Calculations on MgMoN2 (space group P63/mmc) with derived from r2SCAN and from AFQMC on cohesion (with the RPA's size correction) yield a cohesive energy by AFQMC per volume of 0.573 eV/Å³.